Q: What does DFT-r2SCAN give for LaFeRhGe₂ (space group I4̄m2)?
A: The field gradient Vzz (Rh) is -0.46 ×10²¹ V/m², the field gradient's asymmetry (Rh) is 0.00, the field gradient Vzz (Ge) is 8.61 ×10²¹ V/m², the field gradient's asymmetry (Ge) is 0.36, the quadrupole coupling size (Ge) is 40.8 MHz and the highest NQR line (Ge) is 6.73 MHz.

Task: estimate the r²SCAN+U+rVV10 result for PbMgMn₂Cl₈ (space group P2/m).
Answer: distance to the next valence band of its spin 0.06 eV

Q: What does DFT-r2SCAN give for WMnIr₂ (space group I4/mmm)?
A: The interband ε2 (3 eV) is 29 and the interband ε2 (5 eV) is 13.

Q: What does DFT-r2SCAN give for VWMoCr (space group F4̄3m)?
A: The bulk modulus is 186 GPa.

Task: estimate the DFT-r2SCAN result for K6O(AsO4)Cl (space group F-43m).
Answer: field gradient Vzz (K) 4.72 ×10²¹ V/m², field gradient's asymmetry (K) 0.24, quadrupole coupling size (K) 6.88 MHz, highest NQR line (K) 3.47 MHz, field gradient Vzz (As) 0.00 ×10²¹ V/m² and field gradient Vzz (Cl) 0.00 ×10²¹ V/m²

Task: estimate the r²SCAN with spin–orbit coupling result for rh-In₂O₃.
Answer: valence spin splitting 0.00 meV, valence spin splitting coefficient α 0.00 eV Å, conduction spin splitting 0.00 meV and conduction spin splitting coefficient α 0.00 eV Å

Q: What does DFT-r2SCAN give for PdTeO₄ (space group Pbcn)?
A: The energy of formation is -0.75 eV per atom.

Task: estimate the r²SCAN+rVV10 result for C₁₀H₆N₈ (space group P2₁/c).
Answer: nearest neighbours (C–H) 1.08 Å, nearest neighbours (N–N) 1.31 Å and nearest neighbours (C–N) 1.33 Å